1. MgZn3Se4 (P-43m, cubic), point defect Br_Se, alloy with an ordered atomic arrangement: DD-RSH-CAM (remark: this method missed its lab check) highest stable defect charge state 1 e, lowest stable charge state 0.00 e
2. Ga7AlAs8 (F-43m, cubic), point defect C_Ga, ordered alloy, Wyckoff position 4a, coordinated by 4 As at an average distance of 2.46 Å: r2SCAN with HSE06 band edges (remark: a further charge may be stable; this method missed its lab check) highest stable defect charge state 1 e, lowest stable charge state -1 e